Calculated properties

1. BaHAt (space group P4/nmm): HSE06+BSE n at 589 nm including e–h interaction 2.407